Simulation summary

At the r2SCAN level, vacant O site near the boundary between non-crystalline Al2O3 and non-crystalline In3GaZn2O8 (a-In3GaZn2O8 side of interface 2, d = 6.7 Å) (remark: one site in one model; shallow levels aren't counted; the defect moves or rebonds away from this site; a lower structure may be missing) shows a stable charge state across the a-In3GaZn2O8 band gap of 2 e.
According to TASK, an O vacancy near the interface of amorphous HfO2 on amorphous In3GaZn2O8 (3.9 Å into the amorphous In3GaZn2O8 from interface 2, at a site bonded to 4 In) (remark: one site in one model; shallow levels aren't counted; the defect moves or rebonds away from this site; a lower structure may be missing) has a stable charge state across the a-In3GaZn2O8 band gap of 2 e.